Simulation summary

PBE force theorem, mean field gives FeB-type MnB in Pnma (transition: Curie) a Curie point from molecular-field theory with force-theorem exchange constants of 1265 K.

PBE force theorem, mean field predicts that cubic sodium strontium iron oxide NaSrFe2O6 in Fm-3m (transition: Curie) has a Curie point from molecular-field theory with force-theorem exchange constants of 508 K.